La2FeCoO6 [R-3]; mTASK; largest local spin magnetic moment μ_spin 4.156 μB
rhombohedral Mg2Pd4AuBi(11-20) surface [R-3m], 4.5 Å film; GGA-PBEsol; electronic density of states near the Fermi level (within about 0.2 eV) 0.522 states/eV per atom
BaSr3Cu2Si4O14 [Cm]; r²SCAN0; mean atomic volume 14.0 A^3/atom
Ti3Cu2 [I4/mmm], (110) surface, 6.5 Å film; BEEF-vdW (remark: doubtful: it includes the strain energy of another functional's geometry); surface energy γ 1.78 J/m²
tetragonal Mg2AgAlSe4(1 0 0) surface [I-42m], 11.9 Å film; HSE06; surface energy γ 0.69 J/m²
monoclinic K2S2O5(0 1 0) surface [P2_1/m], 6.1 Å film; LDA (remark: doubtful: it includes the strain energy of another functional's geometry); surface energy γ 0.33 J/m²
monoclinic Zr2TiN2 [C2/m]; mBEEF (remark: doubtful: it includes the strain energy of another functional's geometry); formation enthalpy -1.57 eV per atom
monoclinic Hf2V2C3 [C2/m]; SevenNet-l3i5 (machine-learned potential); bulk modulus 210 GPa
tetragonal Hf3Te2 [I4/mmm], free-standing 2D crystal, 3 layers; r²SCAN+D3(BJ); vacuum work function 4.02 eV
orthorhombic Fe2PdAl2B2 [Cmmm]; PET-OMat-S (machine-learned potential); mean atomic volume 10.6 A^3/atom
tetragonal Ti2WAl(1 1 0) surface [P4/mmm], 4.6 Å film; rMS-RPBEl (remark: doubtful: it includes the strain energy of another functional's geometry); surface energy γ 2.28 J/m²
tetragonal RhAu2Zn3 [P4/mmm]; LDA (remark: doubtful: it includes the strain energy of another functional's geometry); formation enthalpy -0.30 eV per atom